La8PTe4S3 (R-3m, rhombohedral) / r2SCAN+rVV10 / band centre from the Fermi level (filled shells, Te 5s) -11.91 eV / electrons per atom (filled shells, Te 5p) 4.4 / band centre from the Fermi level (filled shells, Te 5p) -3.58 eV / electrons per atom (filled shells, S 3p) 4.5 / band centre from the Fermi level (filled shells, S 3p) -4.68 eV
liberite (Li2BeSiO4) / r2SCAN / hole mass (at 5° from c) 1.9 m_e / hole mass (at 5° from the normal to the bc plane) 5.3 m_e / hole mass (along b) 7.7 m_e
Y5BiP4 (R-3m, rhombohedral) / r2SCAN / reflectance (450 nm) 36 % / reflectance (550 nm) 35 % / reflectance (633 nm) 36 % / reflectance (650 nm) 36 %
AgCuMnCl6 (C2/c, monoclinic) / r2SCAN+U / volume 22.3 Å³ per atom
LaNiIrAl5 (Imm2) / r2SCAN / nearest neighbours (Ni–Al) 2.26 Å / nearest neighbours (Ir–Al) 2.38 Å / nearest neighbours (La–Ni) 3.24 Å
WMoSe2S2 (P-6m2, hexagonal) / r2SCAN+rVV10 / mean Bader basin volume (W) 13.0 Å³ / mean Bader basin volume (Mo) 13.4 Å³ / mean Bader basin volume (Se) 23.3 Å³ / mean Bader basin volume (S) 21.4 Å³
BeSb2F12 (P1, triclinic), 121Sb Mössbauer spectroscopy / r2SCAN+rVV10 / mean isomer shift against InSb 9.54 mm/s
C13H11N (Pc) / HSE06 / calculated least direct gap 3.08 eV / calculated band gap with spin-orbit coupling 3.08 eV
Zr3GaP (Cmcm) / r2SCAN / mean interband ε2 from 800 to 2500 nm 36
Y3RuGe3 (C2/m, monoclinic) / r2SCAN / field gradient Vzz (Ru) -4.20 ×10²¹ V/m² / field gradient's asymmetry (Ru) 0.70 / quadrupole coupling size (Ru) 46.7 MHz / highest NQR line (Ru) 13.0 MHz
YMg4 (I4/m, tetragonal) / r2SCAN (remark: metallic, and in good metals electrons carry most of the heat) / bulk over shear modulus 2.37 / longitudinal sound speed 5.00 km/s / transverse sound speed 2.60 km/s / mean sound speed 2.91 km/s / Debye temperature 297 K / minimum lattice thermal conductivity 0.67 W/(m K)
EuMg5Bi2Sb2 (P-3m1, trigonal) / r2SCAN+rVV10 / site moments (Eu) 6.91 μB
NbV3Sn2C2 (P3m1, trigonal) / r2SCAN / formation energy -0.40 eV per atom
Y4PdAl (F-43m, cubic) / r2SCAN / reflectance (450 nm) 55 % / reflectance (550 nm) 54 % / reflectance (633 nm) 56 % / reflectance (650 nm) 56 %
Hf3Zr2Ga3 (P63/mcm) / r2SCAN / nearest neighbours (Hf–Ga) 2.74 Å / nearest neighbours (Zr–Ga) 2.85 Å
Zr3Ni2RhAl3 (P-62m, hexagonal) / r2SCAN / permittivity at 633 nm (ε1) 2.0 / permittivity at 633 nm (ε2) 29